We ran r2SCAN on dissolved Os in W (Pm-3n) (remark: this method missed its lab check on differences between solutes) and found that its Q_vac (equilibrium, from the most stable site) is 7.19 eV.
When Nb in solid solution in hexagonal Os (P6_3/mmc, No. 194) is calculated with RPBE on r2SCAN geometries (remark: the same calculation in r2SCAN missed its lab check on differences between solutes), the Q_vac (equilibrium, from the most stable site) is 5.88 eV.